Formula & Symmetry & Functional & Result \\
\hline
hexagonal In2 Nb3 S2 Se4 & P-6m2 & r2SCAN+rVV10 & absolute value of the nuclear quadrupole coupling constant of sulfur 1.34 MHz; highest nuclear quadrupole resonance frequency of sulfur 0.671 MHz \\
C12H16Cl2CuN4O4 & P21/c & r2SCAN+rVV10 & absolute value of the nuclear quadrupole coupling constant of chlorine 4.58 MHz; highest nuclear quadrupole resonance frequency of chlorine 2.46 MHz \\
monoclinic Br1 In1 O8 S2 & C2/m & r2SCAN meta-GGA & absolute value of the nuclear quadrupole coupling constant of sulfur 2.08 MHz; highest nuclear quadrupole resonance frequency of sulfur 1.20 MHz; V_zz(Br) 159 ×10²¹ V/m²; η of the EFG at Br 0.01; absolute value of the nuclear quadrupole coupling constant of bromine 1187 MHz; highest nuclear quadrupole resonance frequency of bromine 594 MHz \\
hexagonal Ba1 Ca1 Sn1 & P6_3mc & r2SCAN meta-GGA & absolute value of the nuclear quadrupole coupling constant of calcium 2.98 MHz; highest nuclear quadrupole resonance frequency of calcium 0.639 MHz; V_zz(Sn) 8.76 ×10²¹ V/m²; η of the EFG at Sn 0.00 \\
monoclinic C10H10ClNO & P2_1 & r2SCAN+rVV10 & absolute value of the nuclear quadrupole coupling constant of nitrogen 1.35 MHz; highest nuclear quadrupole resonance frequency of nitrogen 1.18 MHz; V_zz(Cl) 3.52 ×10²¹ V/m²; η of the EFG at Cl 0.37; absolute value of the nuclear quadrupole coupling constant of chlorine 6.95 MHz; highest nuclear quadrupole resonance frequency of chlorine 3.55 MHz \\
rhombohedral Ge1 S3 Se4 Y8 & R-3m & r2SCAN meta-GGA & absolute value of the nuclear quadrupole coupling constant of sulfur 1.42 MHz; highest nuclear quadrupole resonance frequency of sulfur 0.712 MHz \\
monoclinic Bi1 Ca8 In2 & C2/m & r2SCAN meta-GGA & absolute value of the nuclear quadrupole coupling constant of bismuth 134 MHz; highest nuclear quadrupole resonance frequency of bismuth 21.3 MHz \\
trigonal Mg1 Pt2 Zn2 Zr1 & P-3m1 & r2SCAN meta-GGA & absolute value of the nuclear quadrupole coupling constant of zirconium 17.2 MHz; highest nuclear quadrupole resonance frequency of zirconium 5.16 MHz; V_zz(Zn) 8.56 ×10²¹ V/m²; η of the EFG at Zn 0.00; absolute value of the nuclear quadrupole coupling constant of zinc 25.3 MHz; highest nuclear quadrupole resonance frequency of zinc 7.58 MHz \\
tetragonal Ag3 Ca2 Sn4 Zn1 & P-4m2 & r2SCAN meta-GGA & absolute value of the nuclear quadrupole coupling constant of zinc 5.43 MHz; highest nuclear quadrupole resonance frequency of zinc 1.63 MHz \\
SrZrSb & P4/nmm & r2SCAN+rVV10 & absolute value of the nuclear quadrupole coupling constant of zirconium 13.3 MHz; highest nuclear quadrupole resonance frequency of zirconium 3.99 MHz; V_zz(Sb) 4.13 ×10²¹ V/m²; η of the EFG at Sb 0.00; absolute value of the nuclear quadrupole coupling constant of antimony 54.3 MHz; highest nuclear quadrupole resonance frequency of antimony 16.3 MHz \\
rhombohedral B6 Ba2 Ca1 O12 & R-3c & r2SCAN meta-GGA & absolute value of the nuclear quadrupole coupling constant of calcium 3.58 MHz; highest nuclear quadrupole resonance frequency of calcium 0.767 MHz; V_zz(B) 2.56 ×10²¹ V/m²; η of the EFG at B 0.65; absolute value of the nuclear quadrupole coupling constant of boron 2.51 MHz; highest nuclear quadrupole resonance frequency of boron 1.34 MHz \\
Sc6Zr2N & C2/c & r2SCAN meta-GGA & absolute value of the nuclear quadrupole coupling constant of nitrogen 0.166 MHz; highest nuclear quadrupole resonance frequency of nitrogen 0.163 MHz \\
orthorhombic Ba2 Cu1 Hf1 S5 & Cmc2_1 & r2SCAN+rVV10 & absolute value of the nuclear quadrupole coupling constant of hafnium 1149 MHz; highest nuclear quadrupole resonance frequency of hafnium 237 MHz \\
hexagonal Ge1 Mn1 Nb1 & P-62m & r2SCAN meta-GGA & absolute value of the nuclear quadrupole coupling constant of manganese 9.63 MHz; highest nuclear quadrupole resonance frequency of manganese 2.65 MHz \\
monoclinic Cu1 Na1 S1 Te2 Zr1 & C2/m & r2SCAN meta-GGA & absolute value of the nuclear quadrupole coupling constant of copper 3.52 MHz; highest nuclear quadrupole resonance frequency of copper 1.99 MHz; V_zz(S) -2.53 ×10²¹ V/m²; η of the EFG at S 0.94; absolute value of the nuclear quadrupole coupling constant of sulfur 4.24 MHz; highest nuclear quadrupole resonance frequency of sulfur 2.41 MHz \\
monoclinic Ba3 In2 Pd1 & C2/c & r2SCAN meta-GGA & absolute value of the nuclear quadrupole coupling constant of indium 177 MHz; highest nuclear quadrupole resonance frequency of indium 29.3 MHz \\